Simulation summary

compound, case, functional, remark, co-adsorption energy of both molecules before reaction (negative if bound) [eV], reaction energy (from the separated reactants to the separated products) [eV], "reaction energy (from the separated reactants to the adsorbed products, before desorption) [eV]"
bare α-quartz SiO2(0001) closed by siloxane bridges, "etch step (*O)3SiF + HF(g) + H2O(g) → (*O)2SiF2 + *OH + H2O(g) (HF breaking the Si-O back bond, with H2O as the proton's relay; once the site has reacted with 1 HF), 1.44 nm² supercell", HSE06-D3(BJ)//r²SCAN+rVV10 with a ωB97M-V cluster correction, not checked against measurements, -0.77, 0.21, -0.26